Task: estimate the AM05 result for Zr3Cu4SiGe [P-6].
Answer: computed energy band gap 0.00 eV

Q: What does PBEsol give for SrPd2AsP3 [Imm2] (+0.8% biaxial strain in the (010) plane)?
A: The average volume per atom is 20.0 A^3/atom.

Q: What does SG4 give for Cd3 Pb2 Se1 Te4 [I4mm]?
A: The mean density of states in a window of roughly ±0.2 eV centred on E_F is 0.249 states/eV per atom.

Q: What does PET-MAD-S 1.6+D3(BJ) (machine-learned potential) give for Cd2 Mg1 S6 Zn3 [P3m1] (21% unlike-species pairs, P3m1 ordering)?
A: The average volume per atom is 21.6 A^3/atom.

Q: What does EAM (force field) give for Co4 Ni3 [I4/mmm]?
A: The Voigt–Reuss–Hill shear modulus is 71.96 GPa, the VRH Young's modulus is 190.4 GPa, the elastic stiffness coefficient c11 is 303.7 GPa, the elastic stiffness coefficient c12 is 81.28 GPa, the elastic stiffness coefficient c13 is 154.0 GPa and the elastic stiffness coefficient c33 is 227.4 GPa.

Q: What does r²SCAN give for Ga1 Mg1 Pd4 Zn2 [Amm2]?
A: The mean density of states in a window of roughly ±0.4 eV centred on E_F is 0.292 states/eV per atom and the ΔE relative to the P4/mmm configuration is 4.086 meV/atom.

Task: estimate the WC result for H6 Pd1 Sr1 [R-3m].
Answer: computed min. direct gap 2.287 eV

Q: What does SevenNet-0 (machine-learned potential) give for Fe7 Ni2 Pd2 Re3 [P4mm] (remark: doubtful: it relaxed to a cell whose proportions differ from the given one's by over 8%)?
A: The Voigt–Reuss–Hill shear modulus is 48.83 GPa, the VRH Young's modulus is 135.6 GPa, the elastic stiffness coefficient c11 is 251.0 GPa, the elastic stiffness coefficient c12 is 149.1 GPa, the elastic stiffness coefficient c13 is 200.5 GPa and the elastic stiffness coefficient c33 is 263.2 GPa.

Q: What does PBEsol+DMFT give for tetragonal Sr2FeMoO6 [I4/mmm]?
A: The maximum dynamically screened moment of a d shell in the paramagnetic state is 4.690 μ_B and the maximum equal-time d-shell moment is 4.721 μ_B.

Q: What does HISS give for C12H10N2Te2 [P1] (under 3 GPa)?
A: The computed energy band gap is 2.39 eV.

Q: What does HSE06 give for Hf1 Ni1 Si3 [Cmmm]?
A: The lowest ω_opt(Γ) (< 0 if imaginary) is 52.50 cm⁻¹.

Q: What does AM05 give for NiAu [R-3m]?
A: The ΔE_f is 0.17 eV atom⁻¹.

Q: What does PET-OMAD-S (machine-learned potential) give for LiZnSeH [R-3m] (remark: without LO-TO splitting)?
A: The maximum zone-center phonon frequency (no LO-TO splitting) is 1649 cm⁻¹.

Task: estimate the MS-PBEl result for Fe1 O1 [P6_3/mmc] (magnetic configuration: parallel).
Answer: net magnetic moment μ 2.01 μB per atom

Q: What does optB86b-vdW give for Ni3Al [I4/mmm]?
A: The Fermi velocity averaged over the Fermi surface is 1.818 10⁵ m/s.

Task: estimate the PBEsol result for Co2 Sc1 Ti4 Y1 [Pm] (under 10 GPa).
Answer: mean density of states in a window of roughly ±0.2 eV centred on E_F 1.149 states/eV per atom

Q: What does MACE-MPA-0 (machine-learned potential) give for Co3 Cr5 [Cmmm]?
A: The Voigt–Reuss–Hill shear modulus is 75.77 GPa, the VRH Young's modulus is 200.0 GPa, the Voigt-Reuss-Hill Poisson ratio ν_VRH is 0.320, the longitudinal sound speed in the polycrystalline material is 5.915 km/s, the transverse sound velocity v_t of the polycrystalline aggregate is 3.045 km/s and the Debye temperature derived from elastic moduli is 455.2 K.

Task: estimate the WC result for AgAuCdSiSe4 [I-4].
Answer: ΔE_f -0.25 eV atom⁻¹

Task: estimate the PBEsol result for Sc4HfTaCo6 [I4/mmm].
Answer: net magnetic moment μ 0.20 μB per atom

Task: estimate the PBE+U result for Fe2 K2 O7 Si2 [P-31m].
Answer: a 5.188 Å and unit cell dimension c 6.731 Å

Task: estimate the r²SCAN result for Al5 Co1 Rh2 W2 [P-1] (C2/m ordering).
Answer: mean density of states in a window of roughly ±0.4 eV centred on E_F 0.415 states/eV per atom

Task: estimate the SevenNet-0 (machine-learned potential) result for Au1 F4 Na1 [P4/mmm].
Answer: ΔE_f -1.36 eV atom⁻¹

Q: What does rSCAN give for C6 Si4 Ta1 W1 [P3m1] (remark: doubtful: it includes the strain energy of another functional's geometry)?
A: The ΔE_f is -0.01 eV atom⁻¹.

Task: estimate the mBJ result for CsKNa2Mg4As4 [I4mm].
Answer: computed energy band gap 2.16 eV

Q: What does PBEsol give for cubic TiAl3 (uniaxial strain ∥ [110]: -1%)?
A: The mean density of states in a window of roughly ±0.2 eV centred on E_F is 0.589 states/eV per atom, the Fermi velocity averaged over the Fermi surface is 5.183 10⁵ m/s, the energy difference ΔE with respect to the unstrained lattice is 1.014 meV/atom and the uniaxial stress (+ tensile, − compressive) is -2.048 GPa.

Task: estimate the r²SCAN result for Hf1 Rh6 Sn1 [P4/mmm].
Answer: average volume per atom 15.1 A^3/atom

Task: estimate the LDA result for Co1 Ir2 Rh1 Y2 [C2/m].
Answer: mean density of states in a window of roughly ±0.2 eV centred on E_F 0.864 states/eV per atom

Task: estimate the HISS result for As1 Ta1 [Fm-3m].
Answer: average volume per atom 17.5 A^3/atom

Task: estimate the PET-OMat-S+D3(BJ) (machine-learned potential) result for Bi1 Ga1 Hf2 Pt2 [P-4m2].
Answer: ΔE_f -0.76 eV atom⁻¹

Task: estimate the HSE06 result for Cd2 Hg2 Se5 Zn1 [I-4m2] (uniaxial strain ∥ [001]: -1%).
Answer: a 4.298 Å, unit cell dimension c 30.24 Å, density ρ 6.459 g/cm3, average nearest-neighbor distance 2.613 Å, minimum first-shell coordination distance d_min of Zn 2.509 Å and longest Zn bond length in the first coordination shell 2.509 Å

Task: estimate the BEEF-vdW result for C4 Co1 Na1 O4 [I-4m2].
Answer: computed min. direct gap 3.606 eV

Task: estimate the SevenNet-0 (machine-learned potential) result for Au1 Rh7 [Fm-3m] (uniaxial strain ∥ [110]: -1.2%).
Answer: average volume per atom 14.6 A^3/atom